| Crystal | Symmetry | Case | Method | Remark | Result |
|---|---|---|---|---|---|
| Ti₂Al₃ | P4/m | - | mBEEF | - | density of states within about 0.4 eV of the Fermi energy 0.560 states/eV per atom |
| α′-Ag₃In | Pm3̄m | - | WC | - | density of states within about 0.4 eV of the Fermi energy 0.292 states/eV per atom |
| HfCuAl₅ | P4/mmm | - | r²SCAN+rVV10 | - | density of states within about 0.4 eV of the Fermi energy 0.407 states/eV per atom |
| IrSn | P3̄m1 | substitutional antimony on the tin site, 1 in 18 | rMS-RPBEl | - | density of states within about 0.4 eV of the Fermi energy 0.424 states/eV per atom |
| TiRhCoZn | F-43m | neutral Co-on-Zn antisite, 32-atom cell | DFT (r2SCAN) | - | density of states within about 0.4 eV of the Fermi energy 0.344 states/eV per atom; electron spin polarization in an energy window around EF 22.46 %; total spin magnetic moment of the cell 3.261 μ_B; maximum spin magnetic moment on a single atom 1.998 μ_B |
| HfFe₄Al | F4̄3m | substitutional vanadium on the hafnium site, 1 in 4 | DFT (r2SCAN) | doubtful | density of states within about 0.4 eV of the Fermi energy 0.649 states/eV per atom; electron spin polarization in an energy window around EF -12.47 %; total spin magnetic moment of the cell 29.23 μ_B; maximum spin magnetic moment on a single atom 2.371 μ_B |
| W₂Mo₅ | I4/mmm | - | hybrid DFT (HSE06) | - | density of states within about 0.4 eV of the Fermi energy 0.430 states/eV per atom |
| YPdGe₂ | C2/m | substitutional gold on the palladium site, 1 in 8 | vdW-DF3-opt1 | doubtful: the cells may differ in a second way, such as a distortion that only some of them made, so their differences needn't come from the stated change | density of states within about 0.4 eV of the Fermi energy 0.345 states/eV per atom |
| PtPdAg₁₄ | Amm2 | neutral silver vacancy (site 4 of 7), 32-atom cell | HSE03 | - | density of states within about 0.4 eV of the Fermi energy 0.264 states/eV per atom |
| Mg₂Sc₃Pt₃ | P6₃/mcm | - | DFT (LDA) | - | density of states within about 0.4 eV of the Fermi energy 0.703 states/eV per atom |
| FeMnAl₂ | P4/mmm | - | hybrid DFT (HSE06) | - | density of states within about 0.4 eV of the Fermi energy 0.340 states/eV per atom; electron spin polarization in an energy window around EF -25.53 %; maximum spin magnetic moment on a single atom 3.570 μ_B |
| LiIrSn4 | Fmmm | Ag substituting for Li, 1 in 4 | SOGGA | - | density of states within about 0.4 eV of the Fermi energy 0.264 states/eV per atom |
| HfTaSnS₆ | P3m1 | neutral tantalum vacancy, 36-atom cell | HSE06+D3(BJ) | - | density of states within about 0.4 eV of the Fermi energy 0.160 states/eV per atom |
| Zr₅ScNbRh₅ | P1 | far pair | r²SCAN+SOC | - | density of states within about 0.4 eV of the Fermi energy 0.669 states/eV per atom |
| ScIrCoB₂ | I4̄m2 | neutral cobalt vacancy, 25-atom cell | DFT (r2SCAN) | - | density of states within about 0.4 eV of the Fermi energy 0.414 states/eV per atom |
| Ge₈SiC | Imm2 | neutral germanium vacancy (site 7 of 8), 50-atom cell | r²SCAN+D3(BJ)-ATM | - | density of states within about 0.4 eV of the Fermi energy 0.095 states/eV per atom |
| La₂Rh₄GaSn₃ | P4̄m2 | neutral tin vacancy (5-fold site), 30-atom cell | DFT (r2SCAN) | - | density of states within about 0.4 eV of the Fermi energy 0.633 states/eV per atom |
| TaGe2 | P3212 | Pb substituting for Ge, 1 in 18 | SG4 | doubtful: the average over energy may be far from the value at the Fermi level itself, and can even change the other way | density of states within about 0.4 eV of the Fermi energy 0.325 states/eV per atom |
| Ti₂MoRu | P4/mmm | - | HSEsol | - | density of states within about 0.4 eV of the Fermi energy 0.700 states/eV per atom |
| Mn₃Al₂Si₃ | P1̄ | - | DFT (r2SCAN) | - | density of states within about 0.4 eV of the Fermi energy 0.378 states/eV per atom; electron spin polarization in an energy window around EF -73.07 %; maximum spin magnetic moment on a single atom 1.399 μ_B |
| Ta₅Nb₂MoC₈ | C2/m | substitutional scandium on the tantalum site (site 1 of 4), 1 in 10 | DFT (LDA) | - | density of states within about 0.4 eV of the Fermi energy 0.332 states/eV per atom |
| SrAg₂Al₅ | Immm | substitutional cadmium on the silver site, 1 in 8 | AM05 | - | density of states within about 0.4 eV of the Fermi energy 0.309 states/eV per atom |
| La₂Pt₄AlGe₃ | P4̄m2 | neutral lanthanum vacancy, 30-atom cell | hybrid DFT (HSE06) | - | density of states within about 0.4 eV of the Fermi energy 0.416 states/eV per atom |
| Mg2YCu9 | C2/m | neutral Cu-on-Mg antisite, 36-atom cell | r²SCAN+SOC | - | density of states within about 0.4 eV of the Fermi energy 0.401 states/eV per atom |